- tetragonal Bi2Ni2Pr (space group #129): r²SCAN CIELAB lightness L* 77, a* coordinate in CIELAB color space 0.00, CIE 1976 b* coordinate 10, CIELAB chroma C* 10
- Hf2TiNi2Pd2P4 (space group Pm): r²SCAN 450 nm reflectance 46 %, 550 nm reflectance 50 %, 633 nm reflectance 53 %, 650 nm reflectance 53 %
- triclinic TlH2I4 (space group #1): r2SCAN+rVV10 average Bader volume of Tl 29.4 Å³, average Bader volume of H 7.9 Å³, average Bader volume of I 50.0 Å³
- monoclinic RuRb2Br4F2 (space group #12): HSE06 theoretical band-gap energy 2.3 eV
- AgAlGeSe4 (space group I-4): r2SCAN+rVV10 shortest Ge–Se distance 2.37 angstrom, shortest Al–Se distance 2.40 angstrom, shortest Ag–Se distance 2.63 angstrom
- Sc2ZrAl5 (space group I4/mmm): r²SCAN interband part of Im ε(ω) at a photon energy of 0.5 eV 48, interband part of Im ε(ω) at a photon energy of 0.75 eV 25, interband part of Im ε(ω) at a photon energy of 1 eV 23, interband part of Im ε(ω) at a photon energy of 1.25 eV 20, interband part of Im ε(ω) at a photon energy of 1.5 eV 27, interband part of Im ε(ω) at a photon energy of 2 eV 31
- RbTlHgCl6 (space group P312): r2SCAN + spin-orbit coupling spin-orbit-induced spin splitting in the valence band 3 meV, conduction-band spin splitting 0.00 meV
- rhombohedral RhCu3Ba2F12 (space group #166): r²SCAN volume 15 Å3/atom